The (100) surface of CdZn4S3Se2 in I-4m2 (7.8 Å film) was studied in r2SCAN, where its E_surf equals 0.44 J m⁻². Experiment gives undoped Zn4B6O13 (I-43m) a band gap of 5.8 eV. Cu substituting for Zn in Zn4B6O13 in I-43m (1 in 8) was studied in PBEsol, where its calculated largest energy gap near the Fermi level equals 2.785 eV and its calculated energy of the lowest unoccupied state relative to the highest occupied state equals 0.000 eV. The (110) surface plane of monoclinic In3Ga2Sn2 in C2/m, No. 12 (t_film = 9.1 Å) was studied in PBEsol, where its E_surf equals 0.48 J m⁻². Within WC, the (110) surface of WCo2Al in P4/mmm (9.6 Å film) (remark: doubtful: it includes the strain energy of another functional's geometry) is found to have an E_surf of 3.00 J m⁻². A 2D slab of BiSb3SeTe5 was studied in HSE06@PBE (remark: doubtful), where its electron affinity equals 4.00 eV. A 2D slab of trigonal AsSeCl in P3m1, No. 156 (3 layers thick) was studied in rev-vdW-DF2, where its cleavage energy Ecl equals 0.43 J m⁻². Neutral antisite arsenic on the indium sublattice (As_In) in rhombohedral InGa3P3As in R3m, No. 160 (32-atom host supercell, chemical potentials taken from the elemental phases) was studied in PBEsol, where its E_f equals 1.24 eV. Indium on the germanium site (In_Ge) in cubic Ba3GeO5 in P-43m, No. 215 (site fraction 1/4) was studied in HSE06, where its calculated energy of the lowest unoccupied state relative to the highest occupied state equals 0.000 eV, its net spin magnetic moment per cell equals 1 μB and its largest single-site spin moment (m_max) equals 0.211 μB. Within PBEsol, a (110) slab of Y3ScIn4 (approximately 10 Å thick) is found to have an electron work function of 3.60 eV. Within r2SCAN, the (0001) surface plane of rhombohedral BaPb3 in R-3m, No. 166 (t_film = 5.7 Å) is found to have an electron work function of 2.62 eV. Within LDA, aluminum on the tin site (Al_Sn) (site 2 of 2) in tetragonal ScRu4Sn3 in I4/mmm, No. 139 (site fraction 1/12) is found to have a D(E) averaged from about 0.4 eV below to about 0.4 eV above EF of 0.407 states/eV per atom. Within r2SCAN, tin on the lithium site (Sn_Li) in ferroelectric LN in R3c, No. 161 (site fraction 1/8) is found to have a cell parameter a of 5.272 Å, a unit-cell edge length c of 13.83 Å, an average distance from the dopant site to its 6 nearest neighbors of 2.395 Å and a relative change in volume per atom of 4.906 %. Neutral antisite antimony on the phosphorus sublattice (Sb_P) in orthorhombic Al5PSb4 in Imm2, No. 44 (70-atom host supercell, chemical potentials taken from the elemental phases) was studied in r2SCAN, where its E_f equals 0.69 eV. The (001) surface plane of monoclinic BaSnCuSe3 in P2_1/m, No. 11 (t_film = 8.6 Å) was studied in r2SCAN, where its electron work function equals 4.87 eV. The (101) surface of NiBi4 in P4/nbm (9.0 Å film) was studied in optB86b-vdW (remark: doubtful), where its D(E) averaged from about 0.2 eV below to about 0.2 eV above EF equals 0.500 states/eV per atom. MnFe2Ni3 in P4/mmm was studied in HISS, where its D(E) averaged from about 0.4 eV below to about 0.4 eV above EF equals 0.372 states/eV per atom, its spin polarization near the Fermi level equals -48.95 % and its largest single-site spin moment (m_max) equals 3.933 μB.